monoclinic Ba₂BiSbO₆
functional: DFT-r2SCAN
NN Sb–O separation: 2.00 Å
NN Bi–O separation: 2.32 Å
NN Ba–O separation: 2.74 Å

CaRh₂Ge₂ [I4/mmm]
functional: DFT-r2SCAN
Ca root mean square displacement (1D RMSD) at 298 K: 0.093 Å
Rh root mean square displacement (1D RMSD) at 298 K: 0.069 Å
Ge root mean square displacement (1D RMSD) at 298 K: 0.073 Å